Computed values

At the r2SCAN+rVV10 level, InGaO₃(0001)/Pr₂O₂S(0001) shows a work of separation of 1.52 J/m², a shortest nearest-neighbour distance across the interface of 1.90 Å and an interface dipole of 0.956 eV.
According to r2SCAN+rVV10, Hf₅Te₄(100)/CaF₂(110) (remark: this method failed a lab check: work of separation) has a work of separation of 0.417 J/m².
According to r2SCAN+rVV10, F-43m InAs(110) on P4/nmm PbBrF(001) has a work of separation of 0.319 J/m², a shortest nearest-neighbour distance across the interface of 2.99 Å and an interface dipole of -0.0934 eV.
According to r2SCAN+rVV10, Nb(110)/SrTa₂O₆(100) (remark: this method failed a lab check: work of separation) has a work of separation of 1.61 J/m².
At the r2SCAN+rVV10 level, P6/mmm YCu5(0001) on F-43m BN(111)B (remark: this method failed a lab check: work of separation) shows a work of separation of 2.88 J/m².
At the r2SCAN+rVV10 level, P63/mmc BN(0001) on Fm-3m SrO(100) shows a work of separation of 0.370 J/m², a shortest nearest-neighbour distance across the interface of 3.23 Å and an interface dipole of -0.244 eV.
At the r2SCAN+rVV10 level, NdTe(100)/cubic NbN(100) shows a work of separation of 1.13 J/m², a shortest nearest-neighbour distance across the interface of 2.44 Å and a Φ(NdTe) − Φ(NbN) of 0.194 eV.
At the r2SCAN+rVV10 level, P-4m2 CdZnTe2(100) [zincblende (110)] on P21/m ZrSe3(001) shows a work of separation of 0.214 J/m², a shortest nearest-neighbour distance across the interface of 3.55 Å and an interface dipole of 0.127 eV.
According to r2SCAN+rVV10, GaAs(111)B/TeO₂(100) has a work of separation of 0.953 J/m², a shortest nearest-neighbour distance across the interface of 1.82 Å and an interface dipole of 0.920 eV.
At the r2SCAN+rVV10 level, Fm-3m PbS(100) on Fm-3m SrS(100), fit 2 shows a work of separation of 0.443 J/m², a shortest nearest-neighbour distance across the interface of 3.00 Å and an interface dipole of 0.643 eV.
According to r2SCAN+rVV10, BaSe(100)/BaSiO₃(001) has a work of separation of 0.432 J/m², a shortest nearest-neighbour distance across the interface of 2.68 Å and an interface dipole of 0.895 eV.
At the r2SCAN+rVV10 level, Ti₃B₄(001)/Mg(101̄0) shows a work of separation of 1.81 J/m², a shortest nearest-neighbour distance across the interface of 2.75 Å and a Φ(Ti₃B₄) − Φ(Mg) of 0.241 eV.
At the r2SCAN+rVV10 level, V₅Si₃(100)/SrCaGe(100) (remark: this method failed a lab check: work of separation) shows a work of separation of 2.03 J/m².
At the r2SCAN+rVV10 level, InAs(110)/CuInO₂(011̄2) shows a work of separation of 1.09 J/m², a shortest nearest-neighbour distance across the interface of 2.26 Å and an interface dipole of 0.247 eV.
According to r2SCAN+rVV10, monoclinic MoO₂(100)/Ca₃V₂O₈(100), lattice match 2 (remark: this method failed a lab check: work of separation) has a work of separation of 0.932 J/m².
At the r2SCAN+rVV10 level, InP(110)/Ba₂ZrS₄(001) shows a work of separation of 0.484 J/m², a shortest nearest-neighbour distance across the interface of 2.58 Å and an interface dipole of 1.51 eV.
At the r2SCAN+rVV10 level, P2/c MgWO4(010) on Fd-3m Ge(111) shows a work of separation of 0.355 J/m², a shortest nearest-neighbour distance across the interface of 2.14 Å and an interface dipole of -0.519 eV.
At the r2SCAN+rVV10 level, Pmc21 ScAlN2(110) [wurtzite (10-10)] on Cmcm Sr2Ta2O7(010) shows a work of separation of 1.40 J/m², a shortest nearest-neighbour distance across the interface of 1.98 Å and an interface dipole of 1.13 eV.
At the r2SCAN+rVV10 level, MoSe₂(0001)/WSe₂(0001), lattice match 2 shows a work of separation of 0.321 J/m², a shortest nearest-neighbour distance across the interface of 3.52 Å and an interface dipole of 0.0307 eV.
At the r2SCAN+rVV10 level, Cr₃C(010)/Mo₅Ge₃(110) shows a work of separation of 5.15 J/m², a shortest nearest-neighbour distance across the interface of 2.30 Å and a Φ(Cr₃C) − Φ(Mo₅Ge₃) of -0.142 eV.
According to r2SCAN+rVV10, I4/mmm In(110) on Fd-3m HfW2(100) has a work of separation of 3.54 J/m², a shortest nearest-neighbour distance across the interface of 2.87 Å and a Φ(In) − Φ(HfW₂) of -0.0720 eV.
According to r2SCAN+rVV10, Rh₂P(111)/Sc₂O₂S(0001) (remark: this method failed a lab check: work of separation) has a work of separation of 0.912 J/m².
At the r2SCAN+rVV10 level, ZrW₂(110)/monoclinic Al₂O₃(100) (remark: this method failed a lab check: work of separation) shows a work of separation of 1.09 J/m².
At the r2SCAN+rVV10 level, the rock salt-type ZrN(001)–Os(0001) interface shows a work of separation of 3.38 J/m², a work of adhesion (capped at twice the metal surface energy) of 3.38 J/m², an equilibrium wetting angle θeq of 94.2 deg and an interface spacing of 2.51 Å.
According to r2SCAN+rVV10, the Hf-ended orthorhombic perovskite-type SrHfO₃(101)–Co(0001) interface (remark: this method failed a lab check: a work of adhesion's change between two substrates) has a work of separation of 1.60 J/m², a work of adhesion (capped at twice the metal surface energy) of 1.60 J/m² and an equilibrium wetting angle θeq of 112 deg.
According to r2SCAN+rVV10, Cu₂WS₄(001)/SrMg₂As₂(0001) has a work of separation of 0.470 J/m², a shortest nearest-neighbour distance across the interface of 2.66 Å and an interface dipole of 0.269 eV.
According to r2SCAN+rVV10, Rb₂PtS₂(011)/Cu₂HgSiTe₄(103) has a work of separation of 0.529 J/m², a shortest nearest-neighbour distance across the interface of 2.20 Å and an interface dipole of -1.71 eV.
At the r2SCAN+rVV10 level, SnSb₂Te₄(0001)/CdF₂(111) shows a work of separation of 0.312 J/m², a shortest nearest-neighbour distance across the interface of 3.04 Å and an interface dipole of -0.523 eV.
At the r2SCAN+rVV10 level, Im-3m Li(110) on Fd-3m ZrMo2(110), fit 3 shows a work of separation of 2.15 J/m², a shortest nearest-neighbour distance across the interface of 2.72 Å and a Φ(Li) − Φ(ZrMo₂) of -0.924 eV.
At the r2SCAN+rVV10 level, PrB₆(111)/GeSe(100) (remark: this method failed a lab check: work of separation) shows a work of separation of 0.606 J/m².
According to r2SCAN+rVV10, ThIr₅(101̄0)/NiAl(110) has a work of separation of 3.44 J/m², a shortest nearest-neighbour distance across the interface of 2.34 Å and a Φ(ThIr₅) − Φ(NiAl) of 0.710 eV.
At the r2SCAN+rVV10 level, the rock salt-type KBr(001)–Pd(001) interface (remark: this method failed a lab check: a work of adhesion's change between two substrates) shows a work of separation of 0.660 J/m², a work of adhesion (capped at twice the metal surface energy) of 0.660 J/m² and an equilibrium wetting angle θeq of 133 deg.